Q: What does r2SCAN ΔSCF on r2SCAN+rVV10 geometries give for an O atom (in CH3O3S; bonded to S; accepting 2 H bonds from O) of the adsorbed product of the step OH* + MeSO3H → O3SMe* + H2O on α-cristobalite SiO2(101) with 4.9 Q³ silanols/nm² (θ = 0.61 nm⁻²) (remark: its lab check passed, but had no case like this; the product may have lower forms)?
A: The BE(O 1s) relative to E_vac of the surface prior to adsorption (single-line experimental calibration) is 538.39 eV, the ΔEB(O 1s) relative to the substrate line is 0.42 eV, the initial-state O 1s chemical shift referenced to the substrate signal is 0.45 eV and the ΔBE_final(O 1s) vs. substrate peak is -0.03 eV.